Calculated properties

r2SCAN run on Sc4Pt5In (space group P4/mmm, No. 123) finished: average Bader volume per Sc atom = 10.0 Å3, average Bader volume per Pt atom = 24.4 Å3, average Bader volume per In atom = 15.8 Å3
r2SCAN run on RaCaOsO6 (space group P312, No. 149) finished: average Bader volume per Ra atom = 30.8 Å3, average Bader volume per Ca atom = 11.9 Å3, average Bader volume per Os atom = 8.9 Å3, average Bader volume per O atom = 16.8 Å3
r2SCAN run on Ti4CN2 (space group Cmcm, No. 63) finished: average Bader volume per Ti atom = 9.3 Å3, average Bader volume per C atom = 14.3 Å3, average Bader volume per N atom = 11.2 Å3
r2SCAN run on Ca2PtSi2 (space group C2/m, No. 12) finished: average Bader volume per Ca atom = 13.7 Å3, average Bader volume per Pt atom = 27.5 Å3, average Bader volume per Si atom = 24.2 Å3
r2SCAN run on CaPd6Sb (space group P4/mmm, No. 123) finished: average Bader volume per Ca atom = 11.5 Å3, average Bader volume per Pd atom = 17.5 Å3, average Bader volume per Sb atom = 16.7 Å3
r2SCAN+rVV10 run on ordered Rb0.5K0.5Te (space group P-62m, No. 189) finished: average Bader volume per Rb atom = 31.2 Å3, average Bader volume per K atom = 24.6 Å3, average Bader volume per Te atom = 56.4 Å3
r2SCAN+rVV10 run on AuBi2Te (space group R-3m, No. 166) finished: average Bader volume per Au atom = 26.0 Å3, average Bader volume per Bi atom = 26.6 Å3, average Bader volume per Te atom = 35.2 Å3
r2SCAN run on SrCaRhCu (space group Amm2, No. 38) finished: average Bader volume per Sr atom = 21.2 Å3, average Bader volume per Ca atom = 16.1 Å3, average Bader volume per Rh atom = 34.7 Å3, average Bader volume per Cu atom = 27.0 Å3
r2SCAN run on Ba2CuZn6Ga (space group R-3m, No. 166) finished: average Bader volume per Ba atom = 28.5 Å3, average Bader volume per Cu atom = 17.3 Å3, average Bader volume per Zn atom = 19.3 Å3, average Bader volume per Ga atom = 25.1 Å3
r2SCAN run on ScPd7As2 (space group I4/mmm, No. 139) finished: average Bader volume per Sc atom = 10.0 Å3, average Bader volume per Pd atom = 17.6 Å3, average Bader volume per As atom = 14.8 Å3
r2SCAN run on CaPdUO6 (space group P-31c, No. 163) finished: average Bader volume per Ca atom = 12.3 Å3, average Bader volume per Pd atom = 11.0 Å3, average Bader volume per U atom = 14.4 Å3, average Bader volume per O atom = 14.5 Å3
r2SCAN+rVV10 run on NaAgC5O5·2H2O (space group Pbcm) finished: average Bader volume per Na atom = 8.1 Å3, average Bader volume per Ag atom = 19.4 Å3, average Bader volume per H atom = 1.9 Å3, average Bader volume per C atom = 6.7 Å3, average Bader volume per O atom = 16.9 Å3
r2SCAN run on YCoSn2 (space group P-1, No. 2) finished: average Bader volume per Y atom = 17.1 Å3, average Bader volume per Co atom = 17.2 Å3, average Bader volume per Sn atom = 27.0 Å3
r2SCAN+rVV10 run on YInSeS (space group P-6m2, No. 187) finished: average Bader volume per Y atom = 14.8 Å3, average Bader volume per In atom = 28.3 Å3, average Bader volume per Se atom = 33.0 Å3, average Bader volume per S atom = 30.2 Å3
r2SCAN run on NiHfON (space group P21/m, No. 11) finished: average Bader volume per Ni atom = 11.3 Å3, average Bader volume per Hf atom = 10.2 Å3, average Bader volume per O atom = 8.8 Å3, average Bader volume per N atom = 11.6 Å3
r2SCAN run on FrLiZnS2 (space group I-4m2, No. 119) finished: average Bader volume per Fr atom = 38.5 Å3, average Bader volume per Li atom = 3.3 Å3, average Bader volume per Zn atom = 13.8 Å3, average Bader volume per S atom = 31.9 Å3
r2SCAN run on CaRh2PdB (space group P4/mmm) finished: average Bader volume per Ca atom = 11.7 Å3, average Bader volume per Rh atom = 18.6 Å3, average Bader volume per Pd atom = 18.3 Å3, average Bader volume per B atom = 6.8 Å3
r2SCAN run on Ti4Ga2AlGe5 (space group I-4m2, No. 119) finished: average Bader volume per Ti atom = 10.9 Å3, average Bader volume per Ga atom = 17.4 Å3, average Bader volume per Al atom = 10.9 Å3, average Bader volume per Ge atom = 20.3 Å3
r2SCAN run on BaCu2Se2 (space group P-3m1, No. 164) finished: average Bader volume per Ba atom = 26.1 Å3, average Bader volume per Cu atom = 15.5 Å3, average Bader volume per Se atom = 28.2 Å3
r2SCAN run on Sr2Zn3Al4Sn (space group P-4m2, No. 115) finished: average Bader volume per Sr atom = 19.4 Å3, average Bader volume per Zn atom = 24.7 Å3, average Bader volume per Al atom = 17.6 Å3, average Bader volume per Sn atom = 32.9 Å3
r2SCAN run on V2SiO7 (space group Pa-3) finished: average Bader volume per V atom = 7.7 Å3, average Bader volume per Si atom = 2.5 Å3, average Bader volume per O atom = 16.6 Å3
r2SCAN+rVV10 run on K3InBi2 (space group Ibam) finished: average Bader volume per K atom = 26.8 Å3, average Bader volume per In atom = 27.9 Å3, average Bader volume per Bi atom = 67.6 Å3
r2SCAN+rVV10 run on RbRe3Cl10 (space group C2/m) finished: average Bader volume per Rb atom = 26.8 Å3, average Bader volume per Re atom = 13.3 Å3, average Bader volume per Cl atom = 28.1 Å3
r2SCAN run on BaAg2In6 (space group P4/mmm, No. 123) finished: average Bader volume per Ba atom = 29.9 Å3, average Bader volume per Ag atom = 26.0 Å3, average Bader volume per In atom = 26.2 Å3